r2SCAN predicts that Ta_Si at the C-core 90° Shockley partial in the basal plane of hexagonal CSi (#186) (4H polytype, Burgers vector 1/3⟨1-100⟩, line along ⟨11-20⟩, glide plane (0001), core structure: glide set, with the single-period reconstruction, one defect per 12.3 Å of line) has a nearest-neighbor distance of Ta in bulk, q = +1 of 2.02 Å and a q_Löwdin(Ta), bulk, defect charge +1 of 1.27 e.
r2SCAN gives Ta substituting for Ir at the (110) antiphase boundary in cubic AlIr (#221) (with a shift of 1/2[1-11], after sliding sideways from the ideal structure) a dNN(Ta), site closest to fault plane of 2.652 Å, a QTAIM charge of Ta at a site remote from the fault of -0.31 e, a distance between Ta and its closest neighboring atom, far from the fault of 2.652 Å and a defect relaxation volume away from the fault, in the bulk-like region of 6.0 Å³.
PBEsol predicts that substitutional Ta (Pt site) at the 1/2⟨110⟩ dislocation of 60° character in cubic Pt (#225) (Burgers vector 1/2⟨110⟩, line along ⟨110⟩, glide plane (111), one defect per 8.3 Å of line) has a distance between Ta and its closest neighboring atom in the bulk of 2.74 Å and a Löwdin charge of Ta in the bulk of 0.20 e.
r2SCAN gives interstitial Ta at the 90° Shockley partial in Si (Fd-3m) (Burgers vector 1/6⟨112⟩, line along ⟨110⟩, glide plane (111), core structure: glide set, with the single-period reconstruction, one defect per 15.4 Å of line) a nearest-neighbor distance of Ta at the dislocation core, charge state 0 of 2.38 Å, a q_Löwdin(Ta) at the dislocation core, defect charge q = 0 of 0.17 e, a Hirshfeld magnetic moment of Ta at the dislocation core in charge state 0 of 0.47 Bohr magnetons, a lowest-energy site to core center distance (q = 0) of 1.1 Å and a Voronoi excess volume, before segregation, of its most favourable core site at charge 0 of 2.1 %.